First-principles data

low-density a-InGaZnO4 model with ρ = 4.75 g·cm⁻³, O atom (bonded to 2 Ga and 1 Zn; to 1 In, 1 Ga and 1 Zn without the defect; 2.14 Å from the defect) at an O vacancy (charge +2; the missing O was bonded to 2 In, 1 Ga and 1 Zn; nearest metals Ga at 2.1 Å, In at 2.2 Å, In at 2.7 Å, Zn at 2.9 Å and Ga at 3.1 Å); DFT-r2SCAN (remark: such values missed their lab check; a learned potential made the glass; includes a lasting rearrangement of the glass); ¹⁷O QCC (C_Q): 4.61 MHz; EFG asymmetry parameter η: 0.77